Computed values

## Na at an Ti site in a-TiB2, mean over sites
PBEsol on r2SCAN geometries results
remark: not checked against measurements; a learned potential made the glass; sites were chosen for an easy hop of the host's atom
vacancy binding energy, E_b, with a neighbouring Ti vacancy (positive if attractive): 0.21 eV

## a-SiO2 with 4.1 surface OH sites per nm², band of the rock of CH3 bonded to C (mixed with the C-C stretch of CH2 bonded to C and Si; wag of CH2 bonded to C and Si; the lower in wavenumber of 2 such; one mode per cell) at the reacting site before the step O-H* + O-Si(nPr)Cl2* → (O)2Si(nPr)Cl* + HCl (earlier: Si(nPr)Cl3 binds at O-H and loses Cl as HCl), 1.5 nm² cell
DFT-PBEsol results
remark: such values missed their lab check in r2SCAN+rVV10; one small patch, and a learned potential made the glass
ω_harm: 1055 1/cm

## a-InGaZnO4 with 6.9 surface OH sites per nm², band of the antisymmetric Zr-O stretch of OH bonded to In and Zr (mixed with the bend of OH bonded to In and Zr; one mode per cell) at the reacting site after the step O-ZrCl3* + H2O → O-ZrCl2(OH)* + HCl (earlier: ZrCl4 binds at O-H and loses Cl as HCl), 1.2 nm² cell
r2SCAN+rVV10 results
remark: one small patch, and a learned potential made the glass; other bonds also changed, which the equation doesn't show; the product may have lower forms
average bond length for the stretching mode: 2.125 Å
axial component of the bond's Cartesian interatomic force constant: 8.4 eV/Å²
proportion of the band due to the named motion: 50 %

## Ge1 Lu1 Pd1 (space group Imm2), r2SCAN structure, axes a < c < b
PBEsol + Boltzmann transport with a constant mean free path results
remark: the same calculation in r2SCAN missed its lab check; so anisotropic that a polycrystal's value can lie far from the mean
ordinary Hall coefficient for B ∥ a and ω_cτ ≪ 1 at 295 K (R_H < 0 for electrons): 1.57 ×10⁻¹⁰ m³/C
ordinary Hall effect (OHE) coefficient in a weak b-axis magnetic field at 295 K (negative for electrons): 6.12 ×10⁻¹⁰ m³/C
weak-field ordinary Hall constant at 295 K for a c-axis field (positive if hole-like): 4.24 ×10⁻¹⁰ m³/C
direction-averaged ordinary low-field Hall coefficient R_H at 295 K (negative for electrons): 3.98 ×10⁻¹⁰ m³/C